BiICl$_{2}$ [No. 12] by r2SCAN+rVV10 (on a learned potential's structures, which DFT didn't relax again where its forces were small, with any size correction from that potential's own relaxations) -> Cl vacancy migration barrier along the lowest-energy path 0.24 eV